First-principles data

hydroxylated anatase TiO2(001) slab with 4.7 terminally bound OH per nm² of surface, surface Ti atom (bonded to 5 O, and to O of the adsorbate; 1.4 Å below the adsorbate-free surface's top heavy atom) beside the adsorbed product of the step O-TiF3* + H2O → O-TiF2(OH)* + HF (earlier: TiF4 binds at O-H and loses F as HF), at a coverage of 0.78/nm² | HSE06 ΔSCF on r²SCAN+rVV10 geometries (remark: its lab check passed, but had no case like this; the real surface's full reconstruction is left out; the product may have lower forms; less sure for a transition metal in a compound) | core-level Ti 2p3/2 binding-energy shift (relative to the substrate's own line) -0.16 eV
pristine TiN (100) facet, surface Ti atom (bonded to 5 N, and to C of the adsorbate; 0.1 Å below the adsorbate-free surface's top heavy atom) beside intact adsorbed MgCp2, at a coverage of 0.86/nm² | r²SCAN ΔSCF on r²SCAN+rVV10 geometries (remark: its lab check passed, but had no case like this; partly dissociated, with a bond stretched by over 18%) | core-level Ti 2p3/2 binding-energy shift (relative to the substrate's own line) 0.13 eV | initial-state part of the Ti 2p3/2 shift (relative to the substrate's own line) 0.21 eV | final-state (screening) part of the Ti 2p3/2 shift (relative to the substrate's own line) -0.08 eV
bare Ir(111), Ti atom (in C4H12N2Ti; bonded to 2 N, and to 3 Ir of the surface) of the adsorbed product of the step Ti(NMe2)3* → Ti(NMe2)2* + NMe2* (earlier: Ti(NMe2)4 dissociates at its bond to NMe2), coverage 0.98 per nm² | PBEsol ΔSCF on r²SCAN+rVV10 geometries (remark: not checked against measurements; the product may have lower forms; less sure for a transition metal in a compound) | core-level Ti 2p3/2 binding-energy shift (relative to Ti bonded to 4 N in gaseous Ti(NMe2)4, after adding the adsorbate-free surface's work function) -0.15 eV
chlorinated α-Al2O3(0001), with 5.1 terminal Cl and 5.1 bridging OH per nm², Ti atom (in C9H21O3Ti; bonded to 3 O, and to 3 O of the surface) of the adsorbed product of the step O-H* + Ti(OiPr)4 → O-Ti(OiPr)3* + iPrOH, coverage 0.73 per nm² | r²SCAN ΔSCF on r²SCAN+rVV10 geometries (remark: not checked against measurements; the product may have lower forms; less sure, as electrons probably drifted into a level that the hole pulls down; less sure for a transition metal in a compound) | core-level Ti 2p3/2 binding-energy shift (relative to Ti bonded to 4 O in gaseous Ti(OiPr)4) 2.48 eV | final-state (screening) part of the Ti 2p3/2 shift (relative to Ti bonded to 4 O in gaseous Ti(OiPr)4) -1.44 eV
surface-hydroxylated m-ZrO2(-111) (4.5 OH_br/nm²), Ti atom (in Cl3Ti; bonded to 3 Cl, and to 2 O of the surface) of the adsorbed product of the step O-H* + TiCl4 → O-TiCl3* + HCl, at a coverage of 0.75/nm² | HSE06 ΔSCF on r²SCAN+rVV10 geometries (remark: not checked against measurements; the product may have lower forms; less sure, as electrons probably drifted into a level that the hole pulls down; less sure for a transition metal in a compound) | core-level Ti 2p3/2 binding-energy shift (relative to Ti bonded to 4 Cl in gaseous TiCl4) -2.76 eV
clean Co(0001), Ti atom (in C6H18N3Ti; bonded to 3 N, and to 2 Co of the surface) of the adsorbed product of the step Ti(NMe2)4 → Ti(NMe2)3* + NMe2*, at a coverage of 1.19/nm² | r²SCAN ΔSCF on r²SCAN+rVV10 geometries (remark: not checked against measurements; the product may have lower forms; less sure for a transition metal in a compound) | core-level Ti 2p3/2 binding-energy shift (relative to Ti bonded to 4 N in gaseous Ti(NMe2)4, after adding the adsorbate-free surface's work function) -0.92 eV | initial-state part of the Ti 2p3/2 shift (relative to Ti bonded to 4 N in gaseous Ti(NMe2)4, after adding the adsorbate-free surface's work function) 2.12 eV | final-state (screening) part of the Ti 2p3/2 shift (relative to Ti bonded to 4 N in gaseous Ti(NMe2)4, after adding the adsorbate-free surface's work function) -3.04 eV
clean C54 TiSi2(001) surface, surface Ti atom (bonded to 8 Si, and to Cl of the adsorbate; 0.1 Å above the adsorbate-free surface's top heavy atom; one of 4 alike) beside reacted GeCl4 (split into Ge (on Si) and 4 × Cl (on Ti)), at a coverage of 0.64/nm² | RPBE ΔSCF on r²SCAN+rVV10 geometries (remark: its lab check passed, but had no case like this; the thin slab distorts; the surface is metastable, as it has a lower form; other products may be lower) | core-level Ti 2p3/2 binding-energy shift (relative to the substrate's own line) 0.82 eV
pristine InAs (110) facet, Ti atom (in Cl3Ti; bonded to 3 Cl, and to As of the surface) of the adsorbed product of the step TiCl4 → TiCl3* + Cl*, at a coverage of 0.64/nm² | r²SCAN ΔSCF on r²SCAN+rVV10 geometries (remark: not checked against measurements; the product may have lower forms; less sure, as electrons probably drifted into a level that the hole pulls down; less sure for a transition metal in a compound) | core-level Ti 2p3/2 binding-energy shift (relative to Ti bonded to 4 Cl in gaseous TiCl4) -3.86 eV | final-state (screening) part of the Ti 2p3/2 shift (relative to Ti bonded to 4 Cl in gaseous TiCl4) -3.18 eV